Calculated properties

evGW@r2SCAN run on wurtsalt ZnZrN2 (space group P3m1) finished: calculated maximum gap around the Fermi energy = 3.024 eV, calculated electronic gap between occupied and empty levels = 3.024 eV